Computed values

formula  symmetry  case  functional  remark  result
MnFeIrAl  R3m, No. 160  copper atom occupying an iridium lattice site, 1 in every 8 substituted  DFT-r2SCAN  doubtful: the cells may be in different spin or electronic states, so their differences needn't come from the stated change  density of states N(E) averaged over approximately E$_F$ ± 0.4 eV 0.581 states/eV per atom; spin polarization near E$_F$ -8.76 %; total spin moment m$_s$ of the cell 3.913 μ_B; largest on-site spin moment 3.576 μ_B
Pd$_5$Zn$_6$  C2/m, No. 12  (110) facet, 10.5 Å thick layer  r2SCAN+D3(BJ)  -  surface energy σ 1.7 J/m2
In$_3$Ga$_3$As$_2$Sb$_4$  Pmm2, No. 25  -  BEEF-vdW  -  calculated highest occupied to lowest unoccupied eigenvalue gap 0.000 eV
Fe$_2$PdNi$_6$  C2/m, No. 12  (001) facet, 14.3 Å thick layer  DFT-HSE06  -  density of states N(E) averaged over approximately E$_F$ ± 0.2 eV 0.360 states/eV per atom; spin polarization near E$_F$ -43.54 %; largest on-site spin moment 3.452 μ_B